| Formula | Symmetry | Case | Method | Result | observed |
|---|---|---|---|---|---|
| La$_{3}$AlO | Pm$\bar{3}$m, no. 221 | - | r2SCAN+rVV10 | ρ 6.04 g cm⁻³; ΔE vs. competing phases -34 meV per atom; cohesive energy 5.34 eV/atom; density of states at the Fermi level 0.48 per eV per atom | - |
| Ta3Ge | P42/n | (110) surface | DFT-r2SCAN | E$_{surf}$ 2.07 J/m^2 | - |
| HfSi3 | Pmma | - | DFT-r2SCAN | total magnetic moment per atom 0.00 Bohr magnetons per atom | - |
| LaNiGe$_{3}$ | I4mm, no. 107 | - | DFT-r2SCAN | mean atomic volume 18.8 A^3/atom | - |
| NaGaTe2 | I4/mcm, No. 140 | - | DFT-r2SCAN | total magnetic moment per atom 0.00 Bohr magnetons per atom | - |
| InAlNbTe$_{5}$ | P2$_{1}$/c, no. 14 | - | r2SCAN+rVV10 | theoretical band gap 0.00 eV | - |
| Cu$_{3}$AsTe$_{4}$ | Cm, no. 8 | - | r2SCAN+rVV10 | formation enthalpy -0.01 eV/atom | - |
| RbSrSb | P4/nmm, no. 129 | - | r2SCAN+rVV10 | mean atomic volume 45.0 A^3/atom | - |
| NiVO$_{3}$ | Cc, no. 9 | - | r2SCAN+U | formation enthalpy -1.94 eV/atom | - |
| pyrochlore Y$_{2}$Mo$_{2}$O$_{7}$ | - | - | DFT-r2SCAN | ρ 5.91 g cm⁻³; ΔE vs. competing phases 53 meV per atom; cohesive energy 6.48 eV/atom; density of states at the Fermi level 0.23 per eV per atom | - |
| SrPtF$_{6}$ | R$\bar{3}$m, no. 166 | - | DFT-r2SCAN | mean atomic volume 13.3 A^3/atom | - |
| Ca$_{2}$Ag$_{2}$SiO$_{5}$ | P$\bar{1}$, no. 2 | no spin | DFT-r2SCAN | ρ 4.75 g cm⁻³; cohesive energy 5.22 eV/atom | - |
| Fe$_{13}$Si$_{2}$ | P$\bar{1}$, no. 2 | - | DFT-r2SCAN | elastic shear modulus 75 GPa; modulus of elasticity 195 GPa | - |
| hexagonal Mn$_{2}$P | - | - | r2SCAN+rVV10 | maximum local moment m$_{max}$ 3.41 μ_B; saturation magnetisation μ_0M_s 1.28 T; magnitude of the spin polarization at the Fermi level 21 %; FM stabilisation energy against the most favourable competing order -18.8 meV per magnetic atom | ordered moment = 1.68 μB (hexagonal, for Mn, 4.2 K, Mn II site) |
| V3MnGa2N2 | P63/mmc | - | DFT-r2SCAN | formation enthalpy -0.76 eV/atom | - |
| Ca$_{2}$Cu$_{5}$O$_{7}$ | P2/m, no. 10 | - | r2SCAN+U+rVV10 | total magnetic moment per atom 0.00 Bohr magnetons per atom | - |
| Ti$_{10}$W$_{3}$N$_{15}$ | P6$_{3}$/mcm, no. 193 | no spin | DFT-r2SCAN | mean atomic volume 10.0 A^3/atom | - |
| Ni$_{2}$FeRuO$_{6}$ | R3, no. 146 | - | r2SCAN+U | maximum local moment m$_{max}$ 3.85 μ_B; saturation magnetisation μ_0M_s 0.23 T; FM stabilisation energy against the most favourable competing order -177 meV per magnetic atom | - |
| Ca$_{2}$Si$_{3}$S | R$\bar{3}$m, no. 166 | compare: mixture | DFT-PBEsol | volume V from the PBE functional revised for solids (PBEsol) 21.71 A^3/atom; energy of formation ΔE$_{f}$ (GGA-PBEsol) -0.925 eV/atom | - |
| Ti4Co6Rh2In3Ga | R-3m | - | DFT-r2SCAN | maximum local moment m$_{max}$ 1.48 μ_B; saturation magnetisation μ_0M_s 0.00 T; magnitude of the spin polarization at the Fermi level 0.00 %; FM stabilisation energy against the most favourable competing order -62 meV per magnetic atom | - |
| NbFeC$_{2}$ | R$\bar{3}$m, no. 166 | - | DFT-r2SCAN | total magnetic moment per atom 0.00 Bohr magnetons per atom | - |
| MnC6O2N10H8 | Aea2 | - | derived from the RPA on the spins' coupling (on r2SCAN+U's orbitals) | E$_{FM}$ − E$_{AFM}$ for the lowest antiparallel configuration (RPA) 2 meV per magnetic atom | - |
| GdY3RuI5 | P1 | U: 5, valence: 3 | r2SCAN+U, with Gd³⁺ and U = 5 eV | position of the highest occupied 4f level (r2SCAN+U) -8.8 eV; r2SCAN+U energy of the lowest unoccupied 4f state 2.9 eV | - |
| MgNb$_{2}$N$_{4}$ | P3, no. 143 | - | DFT-r2SCAN | formation enthalpy -1.12 eV/atom | - |
| Ta$_{5}$AuC$_{4}$ | P6$_{3}$/mmc, no. 194 | - | DFT-PBEsol | mean atomic volume 12.4 A^3/atom | - |
| Sc$_{3}$InO$_{6}$ | Ia$\bar{3}$, no. 206 | - | DFT-r2SCAN | total magnetic moment per atom 0.00 Bohr magnetons per atom | - |
| Ga$_{2}$AlB$_{3}$ | P$\bar{1}$, no. 2 | no spin | DFT-r2SCAN | mean atomic volume 11.9 A^3/atom | - |
| Sb4Se5S | P21/m | - | r2SCAN+rVV10 | formation enthalpy -0.28 eV/atom | - |
| Al$_{23}$Sn$_{12}$BAs$_{23}$N | P3, no. 143 | no spin | r2SCAN+rVV10 | formation enthalpy -0.38 eV/atom | - |
| Be$_{4}$Sn$_{5}$As$_{4}$ | F$\bar{4}$3m, no. 216 | - | DFT-HSE06 | theoretical smallest valence-to-conduction band separation at the same k-point 1.87 eV; theoretical E$_{g}$ (with SOC) 1.77 eV | - |
| Cs2Fe2HfO3(PO4)2 | R3 | - | DFT-HSE06 | theoretical smallest valence-to-conduction band separation at the same k-point 1.93 eV; ρ 4.23 g cm⁻³; ΔE vs. competing phases 110 meV per atom | - |
| AgAlTi$_{2}$O$_{6}$ | C2/m, no. 12 | - | DFT-r2SCAN | ρ 4.34 g cm⁻³; ΔE vs. competing phases 107 meV per atom; cohesive energy 6.05 eV/atom | - |